First-principles data

crystal	symmetry	method	remark	result
Ru3PdAl4	Im-3m, no. 229	r²SCAN	-	DOS near EF (about ±0.4 eV) 0.564 states/eV per atom; polycrystalline shear modulus in the Voigt-Reuss-Hill approximation 119.6 GPa; modulus of elasticity (Hill average) 302.1 GPa; Γ-point frequency of the computational cell's topmost phonon branch 352.2 cm-1; enthalpy of mixing ΔH_mix from the Pm-3m end members PdAl and RuAl -61.36 meV per atom; Poisson's ratio (Voigt–Reuss–Hill average) 0.263
Zn2SeS	R3m, no. 160	r²SCAN	doubtful: the cell may not be fully relaxed	enthalpy of formation -0.47 eV atom⁻¹